{"formula": "a-InGaZnO₄ obtained at a quenching rate of 270 K ps⁻¹", "case": "metal with a share of the trapped electrons at interstitial H (charge -1; with two electrons trapped on metals)", "xc": "r²SCAN ΔSCF", "remark": "not checked against measurements; a learned potential made the glass; some sites include a lasting rearrangement of the glass; most sites are probably less stable than at charge +1", "1σ width of the Ga 2p core-level shift (CLS) distribution for the 8 sites where that species is Ga [eV]": 0.26}
{"formula": "amorphous Ga-Zn mixed oxide with a molar Ga-to-Zn ratio of 2:1", "case": "metal with a share of the trapped electrons at an O vacancy holding one H (charge -1; with two electrons trapped on metals)", "xc": "LAK ΔSCF on r²SCAN geometries", "remark": "not checked against measurements; a learned potential made the glass; some sites include a lasting rearrangement of the glass; most sites are probably less stable than at charge +1", "1σ width of the Ga 2p core-level shift (CLS) distribution for the 11 sites where that species is Ga [eV]": 0.17}
{"formula": "non-crystalline Ga₂O₃", "case": "nearest metal to an H on metal at an O vacancy holding one H (charge +1)", "xc": "HSE06 ΔSCF on r²SCAN geometries", "remark": "not checked against measurements; a learned potential made the glass; some sites include a lasting rearrangement of the glass", "1σ width of the Ga 2p core-level shift (CLS) distribution for the 12 sites where that species is Ga [eV]": 0.27}
{"formula": "amorphous In-Ga-Zn-O (In:Ga:Zn = 1:3:2)", "case": "metal atom (of those within 4 Å) whose 1s level changes most at an O vacancy (charge +2)", "xc": "LAK ΔSCF on r²SCAN geometries", "remark": "not checked against measurements; a learned potential made the glass; some sites include a lasting rearrangement of the glass", "1σ width of the Ga 2p core-level shift (CLS) distribution for the 7 sites where that species is Ga [eV]": 0.16}
{"formula": "amorphous In-Ga mixed oxide with a molar In-to-Ga ratio of 3:1", "case": "metal atom (of those within 4 Å) whose 1s level changes most at interstitial H (charge +1)", "xc": "r²SCAN ΔSCF", "remark": "not checked against measurements; a learned potential made the glass; some sites aren't minima in HSE06; some sites include a lasting rearrangement of the glass", "1σ width of the Ga 2p core-level shift (CLS) distribution for the 4 sites where that species is Ga [eV]": 0.17}
{"formula": "amorphous In-Ga mixed oxide with a molar In-to-Ga ratio of 1:5", "case": "metal atom (of those within 4 Å) whose 1s level changes most at an O vacancy (charge +2)", "xc": "LAK ΔSCF on r²SCAN geometries", "remark": "not checked against measurements; a learned potential made the glass; some sites include a lasting rearrangement of the glass", "1σ width of the Ga 2p core-level shift (CLS) distribution for the 6 sites where that species is Ga [eV]": 0.29}
{"formula": "amorphous In-Ga-Zn oxide (In:Ga:Zn = 2:1:1)", "case": "nearest metal to an H on metal at an O vacancy holding one H (charge +1)", "xc": "HSE06 ΔSCF on r²SCAN geometries", "remark": "not checked against measurements; a learned potential made the glass", "1σ width of the Ga 2p core-level shift (CLS) distribution for the 7 sites where that species is Ga [eV]": 0.22}